At the DFT-PBEsol level, alpha-magnesium bismuthide shows a volume of 28 Å³/atom. At the DFT-PBE level, ordered Sn0.125Si0.875 (R3m, no. 160) (biaxial ε∥ = -2%, (0001) plane) shows a volume of 21 Å³/atom. At the DFT (r2SCAN) level, Sc2GaN3 (Immm) shows a volume of 11 Å³/atom. At the DFT-PBE level, Ni2 Pt2 Ru1 Si4 (P3m1, no. 156) shows a volume of 15 Å³/atom.